ScAl7N8 (Cm), interstitial Ag, an ordered alloy by G₀W₀@r2SCAN + r2SCAN relaxation energies (remark: a lower state may be missing; not converged with the cell's size; less sure for a partly filled d or f shell; the host's gap may be too narrow; not checked against measurements) => (+/-) defect level above the top of the valence band 4.82 eV
amorphous multicomponent oxide with In, Ga and Zn cations in a mole ratio of 3:1:1, In atom (neighbours O at 2.08, 2.15, 2.16, 2.23 and 2.30 Å; H at 1.97 Å; nearest metal Ga at 3.06 Å; 1.97 Å from the defect) at an O vacancy holding one H (charge +1; as H on metal; the missing O was bonded to 3 In; nearest metals In at 2.0 Å, In at 2.1 Å, In at 2.3 Å, Zn at 2.8 Å and Ga at 3.3 Å) by HSE06 ΔSCF on r2SCAN geometries (remark: not checked against measurements; a learned potential made the glass; includes a lasting rearrangement of the glass; without the cell's charged background, about 0.2 eV higher per unit of positive charge) => core-electron binding energy shift ΔCEBE of In 3d from the In mean in the defect-free film -0.05 eV
interstitial O near the interface of amorphous Al2O3 on amorphous InGaZnO4, 5.0 Å into the amorphous Al2O3 from interface 2, bonded to 1 O at charge +2, bonded to 3 Al at charge -2 by r²SCAN (remark: one site in one model; not converged with the cell's size; its depth differs with its charge; the same calculation in HSE06 missed its lab check) => effective correlation energy U for defect charge q = 0 1.35 eV, effective correlation energy U for defect charge q = -1 -0.15 eV
α-aluminum(III) oxide (R-3c, No. 167), Cl_O-Hf_Al complex, charge +1, spin 1/2, about C1 symmetry, nucleus: Al with 6 O at 1.81 to 1.99 Å, 3.19 Å from the atom with the most spin by DD-PBE0 on HSE06 geometries (remark: the isotropic part lacks core polarization) => ²⁷Al Fermi contact coupling A_iso 14.7 MHz, axial part b of the aluminum-27 hyperfine interaction (A∥ = A_iso + 2b) 0.78 MHz
gallium zinc oxide (amorphous, 1 Ga per 1 Zn), Zn atom (bonded to 5 O; 2.49 Å from the defect) at interstitial H (charge -1; as a hydroxyl; nearest metals Ga at 2.4 Å, Zn at 2.5 Å, Zn at 2.5 Å, Ga at 2.8 Å and Ga at 3.0 Å) by LAK on r2SCAN geometries (remark: such values missed their lab check; a learned potential made the glass; metals trap two of the electrons; the sign means little, as η is near 1) => ⁶⁷Zn NQCC (C_Q) 14.0 MHz
crystalline InGaZnO4 (R3m) at a substitutional Y doping level of 1.4×10²¹/cm³ (In-site fraction 11.1%), crystal with Ga and Zn in separate layers, periodic array of neutral dopants, at the undoped r2SCAN lattice, no spin-orbit coupling by LAK on r2SCAN geometries (remark: the same calculation in HSE06 missed its lab check) => calculated ΔE_g on doping (host-like band edges) 0.147 eV
GaSb (F-43m) with Si on 3.12% of the Ga sites (5.5×10²⁰ cm⁻³), periodic array of neutral dopants, at the undoped r2SCAN+rVV10 lattice, no spin-orbit coupling by r²SCAN (remark: not checked against measurements) => VBM energy of the doped crystal relative to the pristine VBM, after alignment at the host cores -0.051 eV, retained spectral weight at the valence band maximum (VBM) 99 %, Si character of the VBM 0.3 %, shift of the conduction band minimum on doping, referenced to the host atomic cores -0.081 eV, band-unfolding weight of the CBM state 98 %, Si character at the bottom of the conduction band 4.7 %
aluminium nitride (AlN), point defect Cl_N, net spin 0 μB at charge +2 and 1 μB at charge +1 by HISS (remark: this method missed its lab check) => (2+/+) defect level above the top of the valence band 5.26 eV, (2+/+) defect level below the bottom of the conduction band 1.36 eV
chlorine substituted for silicon at the coincidence interface between silicon-terminated CoSi2(111) and tantalum-terminated WC-structured TaN(0001), one solute atom per 0.86 nm², matched at 7:12 surface cells, rotated by 10.9°, TaN strained by -2.2% and -2.2% by r²SCAN (remark: not checked against measurements; an idealized interface, with no sites tried inside the TaN; the conductor would break within itself first) => impurity segregation energy to the cleaved TaN face from substitutional solution in bulk CoSi2 (negative favours segregation) -4.81 eV
Al(N(CH3)2)3* → Al(N(CH3)2)2* + N(CH3)2* step on RuAl(100), Al-terminated, with a preadsorbed F layer of 11.2 atoms nm⁻², 1.61 nm² cell by r2SCAN+rVV10//rev-vdW-DF2 (remark: the same calculation in rev-vdW-DF2 missed its lab check on clean surfaces' barriers; the barrier may be too high, as the path starts above the reactants' lowest state; the layer rearranges into a higher form than its reference, and a lower one may exist; the search may have missed a lower arrangement of the layer; it binds differently on the clean surface) => ΔΔE_TS (covered − clean, each vs. gas phase) 0.13 eV
hydroxylated α-cristobalite SiO2(101) (single silanols, 4.9 OH/nm²), reaction O-Al(NMe2)2* + NH3 → O-Al(NH2)(NMe2)* + HNMe2 (co-reactant's ligand exchange; following O-H* + Al(NMe2)3 → O-Al(NMe2)2* + HNMe2; the grafted Al is bonded to one O and one OH of the surface), 1.63 nm² cell by r2SCAN+rVV10 (remark: the saddle covers only a later part of the step) => TS imaginary frequency (lower bound) 232 1/cm
P substituting for Al at the coincidence interface of Al-terminated θ-CuAl2(001) with Ti(0001), one solute atom per 1.08 nm², matched at 3:15 surface cells, rotated by 15°, Ti strained by 0.1% and -3.6% by RPBE (remark: the same calculation in r2SCAN missed its lab check; an idealized interface, with no sites tried inside the Ti; the partner has distorted; may depend strongly on the coverage; the interface was relaxed in a higher electronic state; the conductor would break within itself first; the fracture surfaces are metastable) => Rice-Wang ΔW_sep per solute, solute retained on the cleaved CuAl2 surface (< 0 embrittling) 0.67 eV
BaZrO3 (Pm-3m), cleavage on the (100) plane, cubic perovskite structure, cut between atomic planes 2.10 Å apart, with Zr and O outermost on one side and Ba and O on the other by r²SCAN (remark: on a k-mesh that may miss the band edges) => calculated bandgap at a rigid opening displacement of 1.4 Å 3.13 eV, calculated bandgap at a rigid opening displacement of 1.9 Å 3.07 eV, calculated bandgap at a rigid opening displacement of 2.6 Å 2.94 eV, calculated bandgap at a rigid opening displacement of 3.6 Å 2.83 eV
β-Si3N4(0001) with 6.0 NH2 and 6.0 NH per nm², band of the antisymmetric N-H stretch of weakly hydrogen-bonded NH2 bonded to Si (2 modes per cell) at the reacting site after the step N-H* + Mo(NtBu)2(NMe2)2 → N-Mo(NtBu)2(NMe2)* + HNMe2, 1.5 nm² cell by GGA-PBEsol (remark: the product may have lower forms) => bond length averaged over the stretching bonds 1.022 Å
reaction of adsorbed CH3OH with adsorbed O to give adsorbed CH3O and adsorbed OH on Mo(110) pre-covered with 6.2 O atoms per nm², 1.12 nm² cell by harmonic transition-state theory on rev-vdW-DF2 (remark: this method missed its lab check on clean surfaces' barriers) => log10(k_f/s⁻¹) at 200 °C, per site at unit coverages 10.1, log10(k_f/s⁻¹) at 300 °C, per site at unit coverages 10.6, log10(k_f/s⁻¹) at 400 °C, per site at unit coverages 11.0, log10 k_b (s⁻¹ per site, unit coverages) at 300 °C 6.3
diffusion of the interstitial H along the (110) twin boundary in MnP-type NiSi by r²SCAN (remark: not checked against measurements) => E_segr vs the same defect in bulk NiSi (<0 = bound) -0.06 eV
gaseous P(NEt2)2(OH), name: bis(diethylamino)(hydroxy)phosphine by ωB97X-D3(BJ) => Hirshfeld atomic charge of P 0.21 e, least positive Hirshfeld charge on one diethylamido ligand -0.07 e, most positive Hirshfeld charge on one diethylamido ligand -0.04 e, net Hirshfeld charge of the hydroxide ligand -0.10 e
tetragonal ordered AlSb0.5As0.5 (P-4m2, No. 115), vanadium substituting for Al, an ordered alloy by DD-RSH-CAM (remark: spin-orbit coupling matters here, and is left out; less sure for a partly filled d or f shell; this method missed its lab check) => (0/-) defect level above the top of the valence band 0.79 eV, (0/-) defect level below the bottom of the conduction band 0.63 eV
amorphous In-Ga oxide (In:Ga = 2:1), In atom (bonded to 5 O; 3.83 Å from the defect) at interstitial H (charge -1; as a hydroxyl; nearest metals In at 2.1 Å, In at 2.4 Å, In at 2.4 Å, In at 2.7 Å and In at 2.8 Å) by LAK on r2SCAN geometries (remark: such values missed their lab check, which had only other elements; a learned potential made the glass; the structure isn't a minimum in HSE06; it may ionize in a larger cell; metals trap two of the electrons, and in HSE06 such forms are almost never as stable as charge +1; the sign means little, as η is near 1) => ¹¹⁵In NMR quadrupolar coupling parameter C_Q 163 MHz
amorphous InGaZnO4 with 6.9 OH per nm², band of the W-F stretch of F bonded to W (the higher in wavenumber of 2 such; one mode per cell) at the reacting site after the step O-H* + O-WF5* → (O)2WF4* + HF (earlier: WF6 binds at O-H and loses F as HF), 1.2 nm² cell by rev-vdW-DF2 (remark: not checked against measurements; one small patch, and a learned potential made the glass; the product may have lower forms) => surface-normal component of the infrared intensity per cell 110 km/mol
Si(001)–HfO2 interface, O atom (bonded to 2 Si at 1.62 to 1.70 Å with an angle of 133°; 1.6 Å from the defect's centre; 0.1 Å into the Si from the interface) at a Si dangling bond (backed by two Si and one O) (charge +1; 0.9 Å into the Si from the interface) in a stack by HSE06 ΔSCF (remark: atoms' shifts narrowly missed their lab check; one small model of the interface) => O 1s core-level shift relative to the same atom in the defect-free structure 0.67 eV
otherwise hydrogen-covered silicon (110) face, band of the Si-H stretch of SiH bonded to three Si (one mode per cell) beside the reacting site before the step SbH3(g) → SbH2* + H* (at two bonded surface atoms (bare Si and bare Si)), 1.3 nm² cell by GGA-PBEsol => harmonic vibrational frequency 2091 1/cm
zinc blende ZnS, point defect Pb_Zn, charge 0, atom: Zn with 4 S at 2.33 to 2.34 Å, 5.4 Å from the defect by HSE06 ΔSCF on r2SCAN geometries (remark: such values missed their lab check, which had only other elements) => Zn 2p core-level shift (CLS) referenced to the ideal bulk crystal 0.03 eV
Al-O bond breaking by HF(aq) in Al2O3 modeled as an AlCl2(H2O)-OAl(OH)2(H2O) cluster, 3 further explicit waters, etchant at 1 mol/L, a path on which the metal first binds the new group by B3LYP-D4/C-PCM (remark: this method missed its lab check; the metal has fewer neighbors than in many solids, so may react far more easily than its film; the metal may hold too few waters; ωB97M-V's barriers on metals are below measured ones; forms with a further bridge, which can be much lower, were left out) => Gibbs free energy increase at 25 °C between the two points that define the ωB97M-V barrier 47.1 kJ/mol